DFT results

crystal	system	theory	remark	result
an O vacancy in a stack of amorphous Al2O3 between TiN(001) electrodes	2.0 Å from the electrode's outer plane at interface 2, at a site bonded to 2 Al + 1 Ti, 8.6×10¹³ per cm²	PBEsol	one site in one model; not checked against measurements	E_f(EF,electrode) relative to molecular O₂ 5.62 eV; energy to scavenge this O into the electrode by exchange with an inner N, which moves towards or into the interface (ΔE < 0 favourable) 6.79 eV; energy change on transferring O from this site to a pre-existing N vacancy in the gate metal (negative if favorable) 1.32 eV; segregation energy of this site's O to the nearer interface (negative = segregation favored) 1.89 eV
Si-for-Hf substitution in the TaN(001)/a-HfO₂/TaN(001) stack (excess O: 4.8 nm⁻²)	at interface 1, 3.0 Å away from the last atomic plane of the electrode, bonded to 1×N and 6×O, 8.0×10¹³ cm⁻²	LAK	one site in one model; includes a wider rearrangement of the stack; not checked against measurements	energy of formation with respect to silicon and hexagonal close-packed hafnium, evaluated at the electrode Fermi level 3.35 eV
interstitial O in a stack of monoclinic HfO2(010) between TiN(001) electrodes	4.1 Å from the electrode's outer plane at interface 1, in the monoclinic HfO2, 9.4×10¹³ per cm²	LAK	one site in one model; includes another atom's leaving its site; includes a wider rearrangement of the stack; only one void was searched; not checked against measurements	E_f(EF,electrode) relative to molecular O₂ -6.84 eV
H_O in W(110)/m-HfO₂(010)/W(110) (O excess of 5.6 nm⁻²)	at interface 1, 1.8 Å away from the last atomic plane of the electrode, bonded to 2×Hf and 2×W, 9.4×10¹³ cm⁻²	PBEsol	one site in one model; includes a wider rearrangement of the stack; not checked against measurements	E_f at the electrode's EF (H₂ and O₂ molecule references) 3.84 eV
silicon on titanium's site in a stack of monoclinic HfO₂(001) sandwiched between Ti₃AlC(001) electrodes	on a site coordinated to 4 Al + 1 C + 1 O in the electrode plane adjoining interface 1, at an areal concentration of 7.5×10¹³ cm⁻²	r2SCAN	one site in one model; includes another atom's leaving its site; far spins add noise; not checked against measurements	energy of formation with respect to silicon and hexagonal close-packed titanium, evaluated at the electrode Fermi level 1.66 eV
ruthenium-electrode stack, Ru(0001)/a-HfO₂/Ru(0001), with one oxygen vacancy	amorphous HfO₂ region, 7.3 Å away from the last atomic plane of the electrode at interface 2, bonded to 4×Hf, 10.5×10¹³ cm⁻²	r2SCAN	one site in one model; includes another atom's leaving its site; includes a wider rearrangement of the stack; a lone defect's would differ; not checked against measurements	E_f(EF,electrode) relative to molecular O₂ 5.03 eV; energy to transfer this site's O into an inner interstitial site of the electrode (negative if energetically favourable) 5.94 eV; segregation energy of this site's O to the nearer interface (negative = segregation favored) 1.76 eV
extra O atom at an interstitial site in a stack of monoclinic HfO₂(010) between Pt(111) electrodes	in monoclinic HfO₂, 9.6 Å from the outermost electrode plane at interface 2, 9.4×10¹³ cm⁻²	LAK	one site in one model; a lone defect's would differ; includes a false magnetism of the electrode; far spins add noise; only one void was searched; not checked against measurements	E_f(EF,electrode) relative to molecular O₂ 0.73 eV
La on Zr's site in a stack of monoclinic ZrO2(010) between TiN(001) electrodes with 5.5 more O per nm²	2.8 Å from the electrode's outer plane at interface 1, at a site bonded to 7 O, 9.2×10¹³ per cm²	LAK	one site in one model; includes a wider rearrangement of the stack; not checked against measurements	energy of formation with respect to double hexagonal close-packed lanthanum and hexagonal close-packed zirconium, with the Fermi level set by the electrode 1.00 eV
N on O's site in a stack of orthorhombic Hf0.5Zr0.5O2 between W(001) electrodes	1.9 Å from the electrode's outer plane at interface 1, at a site bonded to 2 Hf + 1 W, 7.5×10¹³ per cm²	r2SCAN	one site in one model; not checked against measurements	E_f at the electrode's EF (N₂ and O₂ molecule references) 2.76 eV
N-substituted O site in an a-Ta₂O₅ stack with TiN(001) electrodes on both sides and 5.2 more O per square nanometre	amorphous Ta₂O₅ region, 9.9 Å away from the last atomic plane of the electrode at interface 1, bonded to 2×Ta, 8.6×10¹³ cm⁻²	LAK	one site in one model; not checked against measurements	E_f at the electrode's EF (N₂ and O₂ molecule references) 3.51 eV
orthorhombic Hf₀.₅Zr₀.₅O₂ MIM capacitor with (111)-oriented TiN electrodes, 5.6 added O atoms per nm² and one Zr replaced by La	in orthorhombic Hf₀.₅Zr₀.₅O₂, 5.2 Å from the outermost electrode plane at interface 1, site coordinated by 7 O, areal density 6.3×10¹³ cm⁻²	HSE06	one site in one model; run without spin; a hybrid's energy for a metal is a doubtful reference; not checked against measurements	energy of formation with respect to double hexagonal close-packed lanthanum and hexagonal close-packed zirconium, with the Fermi level set by the electrode -0.66 eV
interstitial O in a stack of amorphous Al2O3 between Mo(110) electrodes with 6.2 more O per nm²	1.1 Å from the electrode's outer plane at interface 2, 8.9×10¹³ per cm²	LAK	one site in one model; not checked against measurements	E_f(EF,electrode) relative to molecular O₂ -4.06 eV
platinum-electrode stack, Pt(111)/a-SiO₂/Pt(111), with one oxygen vacancy	at interface 2, 1.7 Å away from the last atomic plane of the electrode, bonded to 2×Pt and 1×Si, 9.9×10¹³ cm⁻²	LAK	one site in one model; includes a wider rearrangement of the stack; run without spin; not checked against measurements	E_f(EF,electrode) relative to molecular O₂ 2.14 eV; energy to transfer this site's O into an inner interstitial site of the electrode (negative if energetically favourable) 2.68 eV; segregation energy of this site's O to the nearer interface (negative = segregation favored) 0.99 eV
La on Al's site in a stack of amorphous Al₂O₃ between Ru(0001) electrodes	at interface 1, 2.8 Å away from the last atomic plane of the electrode, bonded to 3×O and 2×Ru, 10.5×10¹³ cm⁻²	r2SCAN	one site in one model; the defect moves or rebonds away from this site; includes another atom's leaving its site; not checked against measurements	formation energy at the electrode's Fermi level (against double hcp La and fcc Al) -0.33 eV
O vacancy in a stack of amorphous SiO₂ sandwiched between Mo(110) electrodes, with an excess of 1.8 O per nm²	amorphous SiO₂ region, 8.1 Å away from the last atomic plane of the electrode at interface 1, bonded to 2×Si, 8.9×10¹³ cm⁻²	LAK	one site in one model; not checked against measurements	E_f(EF,electrode) relative to molecular O₂ 5.33 eV; energy to transfer this site's O into an inner interstitial site of the electrode (negative if energetically favourable) 4.31 eV; segregation energy of this site's O to the nearer interface (negative = segregation favored) 1.27 eV
N vacancy in a stack of amorphous HfO2 and amorphous SiO2 between TiN(001) electrodes with 1.7 more O per nm²	4.2 Å inside the electrode from interface 1 (with the amorphous HfO2), at a site bonded to 6 Ti, 8.6×10¹³ per cm²	HSE06	one site in one model; not checked against measurements	E_f(EF,electrode) relative to molecular N₂ 2.51 eV
F_i in a supercell of a-SiO₂ between TiN(001) electrode slabs with an added 1.7 O per nm²	2.0 Å from the outermost electrode layer at interface 1, areal density 8.6×10¹³ cm⁻²	PBEsol	one site in one model; not checked against measurements	E_f(EF,electrode) relative to molecular F₂ -4.58 eV
an O vacancy in a stack of amorphous Al2O3 between Pt(111) electrodes	2.3 Å from the electrode's outer plane at interface 1, at a site bonded to 2 Al + 1 Pt, 9.9×10¹³ per cm²	r2SCAN	one site in one model; only metastable here; not checked against measurements	E_f(EF,electrode) relative to molecular O₂ 3.67 eV; energy to transfer this site's O into an inner interstitial site of the electrode (negative if energetically favourable) 4.55 eV; segregation energy of this site's O to the nearer interface (negative = segregation favored) 2.68 eV
tungsten-electrode stack, W(110)/a-Al₂O₃/W(110), with one oxygen vacancy	at interface 2, 1.3 Å away from the last atomic plane of the electrode, bonded to 1×Al and 3×W, 8.8×10¹³ cm⁻²	PBEsol	one site in one model; not checked against measurements	E_f(EF,electrode) relative to molecular O₂ 4.20 eV; energy to transfer this site's O into an inner interstitial site of the electrode (negative if energetically favourable) 4.28 eV; segregation energy of this site's O to the nearer interface (negative = segregation favored) -0.11 eV
Y on Hf's site in a stack of monoclinic HfO2(010) between Mo(110) electrodes with 5.6 more O per nm²	3.0 Å from the electrode's outer plane at interface 1, in the monoclinic HfO2, at a site bonded to 7 O, 9.4×10¹³ per cm²	HSE06	one site in one model; includes another atom's leaving its site; a hybrid's energy for a metal is a doubtful reference; not checked against measurements	formation energy at the electrode's Fermi level (against hcp Y and hcp Hf) -0.18 eV
extra H atom at an interstitial site in an Pt(111)/a-ZrO₂/Pt(111) sandwich	2.2 Å from the outermost electrode layer at interface 1, areal density 9.9×10¹³ cm⁻²	LAK	one site in one model; includes a wider rearrangement of the stack; run without spin; not checked against measurements	E_f(EF,electrode) relative to molecular H₂ -0.42 eV